DFT results

- HfTiF7 in Amm2: r2SCAN+U E_f -3.85 eV per atom
- triclinic Zn2V2O7 (zinc pyrovanadate) in P-1: DFT-r2SCAN E_f -2.23 eV per atom
- Y12Fe2Ru3Pb in Immm, (101) surface: DFT-r2SCAN surface energy σ 1.07 J/m2
- LaCo in I41/amd: DFT-r2SCAN magnetization M 0.00 Bohr magnetons per atom
- cubic Al8Ga6RuSc16Si in Fm-3m: DFT-r2SCAN magnetization M 0.00 Bohr magnetons per atom
- hexagonal CrAs (chromium arsenide) in P6_3/mmc: r2SCAN+rVV10 ρ_calc 6.38 g/cc, cohesive energy E_c 3.82 eV per atom, density of states at the Fermi level 0.323 per eV per atom [experiment: CrAs (B31 (MnP type), Pnma): density 6.81 g/cm³]
- MnS in P63/mmc: DFT-HSE06 calculated smallest direct gap 2.88 eV
- HfVFeC in I4mm: DFT-r2SCAN cell volume per atom 13.0 Å^3/atom
- rhombohedral MnSiO3 (manganese metasilicate) in R-3: r2SCAN+U elastic shear modulus 85 GPa, E-modulus 224 GPa
- tetragonal Ba2O4V in I4/mmm: DFT-r2SCAN calculated bandgap 0.64 eV
- ZnGaAlAs2S in P3m1, (11-20) surface: DFT-r2SCAN ionization potential (IP) 5.64 eV
- GeW2O7 in P-1: DFT-r2SCAN calculated bandgap 0.00 eV
- triclinic CO7Ta2 in P-1: r2SCAN+rVV10 cell volume per atom 12.2 Å^3/atom
- Y3NiHfN5 in P21/c: DFT-r2SCAN magnetization M 0.00 Bohr magnetons per atom
- trigonal Fe2Ni9V in P-3m1: DFT-r2SCAN max. atomic moment 3.28 Bohr magnetons, saturation magnetization 0.94 T, magnitude of the spin polarization at the Fermi level 60 %, energy gain of the FM state over the most stable alternative spin configuration 11 meV per magnetic atom
- tetragonal Al4Mn3Si4W in P4/mmm: PBEsol+DMFT at 600 K with a fixed double counting smaller of the magnetic-ion shares of the valence and conduction band edge states in DMFT, taken as 0 when no gap exists or a wide band sets it 0.00 %